La3Tl2 (P4/mbm) by r²SCAN => shear modulus 20 GPa, Young's modulus 53 GPa
trigonal PbIn₂Ti₃Hf₄B₆N₂ (P3m1, trigonal) by r²SCAN => shear modulus 114 GPa, Young's modulus 274 GPa
orthorhombic Al₅Au₂Ti (Pmma, orthorhombic) by r²SCAN => shear modulus 39 GPa, Young's modulus 105 GPa
monoclinic AlBiSr₂O₆ (P2₁/c, monoclinic) by r²SCAN => shear modulus 76 GPa, Young's modulus 197 GPa
orthorhombic CdCu₂SiS₄ (Pnma, orthorhombic) by r2SCAN+rVV10 => shear modulus 26 GPa, Young's modulus 70 GPa
Ti6Sn4W3MoO32 (P1) by r2SCAN+rVV10 => shear modulus 47 GPa, Young's modulus 124 GPa
Ir9Si5 (P-3m1) by r²SCAN => shear modulus 84 GPa, Young's modulus 228 GPa
Sr2Nb2O7 (Cmc21) by r²SCAN => shear modulus 61 GPa, Young's modulus 155 GPa